SrCdCu4O6 [Pmm2], +1.2% biaxial strain in the (001) plane
functional: r2SCAN+D3(BJ)
average DOS within approximately ±0.4 eV of the Fermi level: 0.294 states/eV per atom
strain energy E_s: 2.661 meV/atom
mean biaxial stress (tension positive): 2.912 GPa

Ti2HfC3 [P-3m1, trigonal], at p = 10 GPa
functional: HSE06
average DOS within approximately ±0.4 eV of the Fermi level: 0.078 states/eV per atom

Ta2P2TeSe [C2, monoclinic]
functional: vdW-DF-C09
average DOS within approximately ±0.4 eV of the Fermi level: 0.426 states/eV per atom

NbTa2Mo3C6 [P-3m1, trigonal]
functional: LDA
average DOS within approximately ±0.4 eV of the Fermi level: 0.470 states/eV per atom

FeSi4 [Fmmm, orthorhombic]
functional: HSE12
average DOS within approximately ±0.4 eV of the Fermi level: 0.225 states/eV per atom

Ta7NbPt2 [Amm2]
functional: PBEsol
average DOS within approximately ±0.4 eV of the Fermi level: 1.000 states/eV per atom
isotropic shear modulus μ (Hill approximation): 55.99 GPa
polycrystalline Young's modulus (Hill): 154.9 GPa
maximum phonon frequency at Γ (simulation cell): 203.5 1/cm
mixing energy relative to Nb4Pt and Ta4Pt in the Fmmm structure: 0.897 meV/atom
polycrystalline Poisson's ratio ν (Hill average): 0.383

LaPdZnGa2 [F222]
functional: HISS+SOC
average DOS within approximately ±0.4 eV of the Fermi level: 0.466 states/eV per atom

Pt8B3C [P422, tetragonal], cell parameters taken from Fe8B3C
functional: SCAN
average DOS within approximately ±0.4 eV of the Fermi level: 0.356 states/eV per atom

GaInB2As3Sb [Cm, monoclinic]
functional: r²SCAN
average DOS within approximately ±0.4 eV of the Fermi level: 0.058 states/eV per atom
maximum phonon frequency at Γ (simulation cell): 603.1 1/cm
mixing energy relative to In2B2As3Sb and Ga2B2As3Sb in the Cm structure: -7.285 meV/atom

HgZnLaMg2 [Cmcm, orthorhombic]
functional: optB86b-vdW
average DOS within approximately ±0.4 eV of the Fermi level: 0.747 states/eV per atom

PtRu [P4/mmm, tetragonal]
functional: r²SCAN
average DOS within approximately ±0.4 eV of the Fermi level: 1.298 states/eV per atom
isotropic shear modulus μ (Hill approximation): 161.5 GPa
polycrystalline Young's modulus (Hill): 412.3 GPa
maximum phonon frequency at Γ (simulation cell): 206.0 1/cm
polycrystalline Poisson's ratio ν (Hill average): 0.277
longitudinal wave velocity of the polycrystalline aggregate: 5.532 km/s

AgAuPtPd2La [Cm, monoclinic]
functional: LDA
average DOS within approximately ±0.4 eV of the Fermi level: 0.521 states/eV per atom

La2Rh2Ag [P2/m]
functional: PBEsol
average DOS within approximately ±0.4 eV of the Fermi level: 0.632 states/eV per atom
maximum phonon frequency at Γ (simulation cell): 175.1 1/cm

Tl2Pt2AgLa [Cccm, orthorhombic]
functional: HSE06
average DOS within approximately ±0.4 eV of the Fermi level: 0.524 states/eV per atom
isotropic shear modulus μ (Hill approximation): 32.62 GPa
polycrystalline Young's modulus (Hill): 88.33 GPa
polycrystalline Poisson's ratio ν (Hill average): 0.354
longitudinal wave velocity of the polycrystalline aggregate: 3.329 km/s
transverse elastic wave velocity in the polycrystal: 1.583 km/s

Y3GeTe2 [C2/m, monoclinic]
functional: mBEEF
average DOS within approximately ±0.4 eV of the Fermi level: 0.333 states/eV per atom

HfNbTa2Ge2 [Cmcm], at 10 GPa
functional: r²SCAN
average DOS within approximately ±0.4 eV of the Fermi level: 0.390 states/eV per atom